Simulation summary

optB88-vdW//rev-vdW-DF2 predicts that transjordanite (Ni2P) (remark: not checked against measurements) has a ΔG_f(200 °C) in the harmonic approximation, relative to solid Ni and black P of -0.442 eV atom⁻¹, a ΔG_f(300 °C) in the harmonic approximation, relative to solid Ni and black P of -0.445 eV atom⁻¹ and a ΔG_f(400 °C) in the harmonic approximation, relative to solid Ni and black P of -0.448 eV atom⁻¹.

RPBE//rev-vdW-DF2 gives CsCl-type ScAl (remark: not checked against measurements) a Gibbs free energy of formation at 200 °C (harmonic approximation) of -0.416 eV atom⁻¹, a Gibbs free energy of formation at 300 °C (harmonic approximation) of -0.413 eV atom⁻¹ and a Gibbs free energy of formation at 400 °C (harmonic approximation) of -0.409 eV atom⁻¹.

optB88-vdW//rev-vdW-DF2 gives anti-bixbyite Zn3N2 (remark: not checked against measurements) a Δ_fG at T = 200 °C, harmonic, referenced to Zn(s) + N2(g) at p(N2) = 1 bar of 0.182 eV atom⁻¹, a Δ_fG at T = 300 °C, harmonic, referenced to Zn(s) + N2(g) at p(N2) = 1 bar of 0.220 eV atom⁻¹ and a Δ_fG at T = 400 °C, harmonic, referenced to Zn(s) + N2(g) at p(N2) = 1 bar of 0.257 eV atom⁻¹.

RPBE//rev-vdW-DF2 predicts that MoO2I2 (C2/c, monoclinic) (remark: not checked against measurements; has imaginary modes; its phonons are doubtful) has a Gibbs free energy of formation at 200 °C in the harmonic approximation, from solid Mo, O2 gas at 1 bar and I2 gas at 1 bar of -0.707 eV atom⁻¹, a Gibbs free energy of formation at 300 °C in the harmonic approximation, from solid Mo, O2 gas at 1 bar and I2 gas at 1 bar of -0.641 eV atom⁻¹ and a Gibbs free energy of formation at 400 °C in the harmonic approximation, from solid Mo, O2 gas at 1 bar and I2 gas at 1 bar of -0.576 eV atom⁻¹.